Computed values

With DFT-PBE, we obtain for Na2ZnH4 in I-42d, tetragonal a bulk modulus K of 20 GPa. With DFT-r2SCAN, we obtain for Li2MnOsO6 in R3, rhombohedral (remark: the magnetic order is undecided) a net magnetic moment μ of 0.00 μ_B/atom. With DFT-r2SCAN, we obtain for Cs3Pb3Bi in P2_1/m, monoclinic a formation energy per atom of -0.42 eV atom⁻¹. Calculations on LaRhPb2 in Cmcm, orthorhombic with DFT-PBE yield a formation energy per atom of -0.49 eV atom⁻¹.